First-principles data

| Compound | Space group | System | Theory | Remark | Result |
|---|---|---|---|---|---|
| initial complex formed between InCl3 and N2H4 in the gas phase before protolytic cleavage to In(NH2NH)Cl2 and HCl | - | multiplicity = 1 | ωB97X-D3(BJ) | - | entropy at 298 K and 1 bar relative to the separated reactants -143.4 J/(mol K); total Hirshfeld charge on the first reactant's atoms -0.27 e |
| 4H-silicon carbide | - | Au substituting for Si, 4H, Si(h) site, neutral charge state, 3 unpaired electrons | DFT-r2SCAN | - | distance from Au to C (the 3 nearest C) 2.12 Å; stretching force constant between Au and C (the 3 nearest C) 6.4 eV/Å²; distance from Au to C (the 4th nearest C) 2.14 Å; stretching force constant between Au and C (the 4th nearest C) 5.9 eV/Å² |
| borophosphosilicate glass (BPSG) with 3 B and 2 P atoms per 14 Si atoms (Si28B6P4O75 cell) | - | one triplet O2 molecule, at rest in the lowest-energy site of one cell, centered 3.01 Å from the nearest atom of the pristine glass, shortest O–O contact 2.91 Å | r2SCAN+rVV10 | the glass is a bond-switching model; the search can miss sites where the gas takes an electron or reacts | harmonic wavenumber of the guest with the glass held still (highest mode) 1640 cm-1; harmonic wavenumber of the guest with the glass held still (2nd highest mode) 120 cm-1; harmonic wavenumber of the guest with the glass held still (3rd highest mode) 110 cm-1; harmonic wavenumber of the guest with the glass held still (4th highest mode) 100 cm-1; harmonic wavenumber of the guest with the glass held still (5th highest mode) 80 cm-1; harmonic wavenumber of the guest with the glass held still (6th highest mode) 70 cm-1 |
| glassy InGaZnO4 | - | Ga atom (with a share of the trapped electrons; neighbours O at 1.90, 1.91, 1.92 and 2.32 Å; nearest metal Ga at 2.71 Å; 1.67 Å from the defect) at an O vacancy (charge 0; the missing O was bonded to 1 In, 2 Ga and 1 Zn; nearest metals Ga at 1.5 Å, Ga at 1.7 Å, Zn at 2.2 Å, In at 2.4 Å and Ga at 3.5 Å) | LAK ΔSCF on r2SCAN geometries | not checked against measurements; a learned potential made the glass | core-level Ga 2p binding-energy shift (relative to its element's mean in the defect-free film) -0.06 eV |
| hydrogenated a-C containing 36 atom % H (C96H54 supercell) | - | one Ne atom, most stable site in a single supercell, center 2.61 Å from the nearest unperturbed host atom, shortest guest–host distance d(Ne–H) = 2.61 Å, static | r2SCAN+rVV10 | the glass is a bond-switching model | harmonic wavenumber of the guest with the glass held still (highest mode) 70 cm-1; harmonic wavenumber of the guest with the glass held still (2nd highest mode) 40 cm-1 |
| amorphous Si3N4 with 4.3 NH2 and 4.3 NH per nm² | - | reaction N-H* + SiMe3(OMe) → N-SiMe3* + MeOH (SiMe3(OMe) = methoxytrimethylsilane), 1.16 nm² cell, gas at 10 Pa | transition-state theory on r2SCAN+rVV10 | this method missed its lab check on sticking probabilities; a higher saddle may lie on the way; its edge-sharing tetrahedra may be unusually reactive; one patch of a glass that a learned potential made; the slab has a lower form | Arrhenius activation energy of the reaction from the adsorbed state (250 °C) 1.37 eV; log10 of the prefactor of the reaction from the adsorbed state in s⁻¹ (250 °C) 10.3; log10 of the rate constant of the reaction from the adsorbed state in s⁻¹ (250 °C) -2.8; log10 of the reverse rate constant in s⁻¹ (250 °C) 3.2; log10 of the reaction probability per collision (250 °C) -14.4 |
| SrAg2Si2 | I4/mmm, #139 | - | PBEsol + Boltzmann transport | the same calculation in r2SCAN missed its lab check | phonon-limited resistivity at 373 K (along a) 14.1 μΩ cm; phonon-limited resistivity at 373 K (along c) 9.30 μΩ cm; phonon-limited resistivity at 373 K (averaged over directions) 12.0 μΩ cm |
| gas-phase dissociative ionization e⁻ + Al(hfac) → Al + hfac⁺ (rearranged) + 2 e⁻ | - | hfac: hexafluoroacetylacetonato | r2SCAN-D4//ωB97X-D3(BJ) | not checked against measurements | thermochemical threshold energy at 0 K 15.25 eV |
| gas-phase reaction AlI3 → AlI2 + I | - | - | CCSD(T)//PBE0-D3(BJ) | not checked against measurements | bond dissociation enthalpy at 298 K 323.6 kJ/mol |
| Al3Sc | Pm-3m | free-standing 4.95 nm thick (111) film, 21 atomic layers | DFT-r2SCAN | - | density of states at the Fermi level 0.313 states/(eV atom) |
| a-HfO2 on monolayer WSe2 | - | O atom (bonded to 1 H at 0.96 Å and 2 Hf at 2.15 to 2.18 Å; 1.5 Å into the amorphous HfO2 from the interface) in a stack | HSE06 ΔSCF on HSE06+D3(BJ) geometries | atoms' shifts narrowly missed their lab check; one small model of the interface | core-level O 1s binding-energy shift (relative to the mean line inside the amorphous HfO2) 1.51 eV |
| Nb(110) with a terrace F density of 0.8 per nm² | - | etch step *NbO + *F → NbOF(g) (the Nb is an adatom, and takes F from the terrace), lateral cell area of 1.23 nm² | transition-state theory on r2SCAN+rVV10 | not checked against measurements; the products lie above the transition state | log10 of the rate constant of crossing the barrier in s⁻¹ (25 °C) -0.7; log10 of the rate constant of crossing the barrier in s⁻¹ (250 °C) 5.2; log10 of the rate constant of crossing the barrier in s⁻¹ (600 °C) 8.3 |
| diamond cubic silicon | Fd-3m, #227 | substitutional Cu, charge -2, spin 1/2, about Cs symmetry, nucleus: Si with 1 Cu at 2.31 Å and 3 Si at 2.34 to 2.37 Å, with the most spin | PBEsol on HSE06 geometries | the isotropic part lacks core polarization | isotropic ²⁹Si hyperfine coupling a -171 MHz; axial ²⁹Si hyperfine coupling b (A∥ = a + 2b) -20.3 MHz |
| H_i defect in amorphous In-Ga-Zn oxide, cation ratio In:Ga:Zn = 1:3:6 | - | 154-atom model no. 4 | HISS | a learned potential made the glass; the activation energy is too high, to judge by measurements | long-range migration barrier from the deepest site (charge +1) 1.36 eV |
| amorphous Ga-Zn oxide (Ga:Zn = 1:2) | - | Zn atom (neighbours O at 1.92, 1.92 and 2.05 Å; H at 1.63 Å; nearest metal Zn at 2.60 Å; 1.63 Å from the defect) at an O vacancy holding one H (charge -1; as H on metal; the missing O was bonded to 4 Zn; nearest metals Zn at 1.6 Å, Zn at 1.8 Å, Zn at 1.9 Å, Zn at 2.1 Å and Zn at 2.9 Å) | HSE06 ΔSCF on r2SCAN geometries | not checked against measurements; a learned potential made the glass; it may ionize in a larger cell; metals trap two of the electrons, and in HSE06 such forms are almost never as stable as charge +1; without the cell's charged background, about 0.2 eV higher per unit of positive charge | core-level Zn 2p binding-energy shift (relative to its element's mean in the defect-free film) -0.17 eV |
| Cl-covered RuAl(110) at a coverage of 12.0 Cl atoms/nm², starting from the clean surface | - | removal of one surface atom as Ru(g), lateral cell area of 1.00 nm² | r2SCAN+rVV10 | not checked against measurements; a rebuilt layer, which a real surface needn't reach; an upper bound; r2SCAN+rVV10's magnetism here may be an artefact | removal energy (at the easiest site found, with any ligands taken from the surface) 6.40 eV |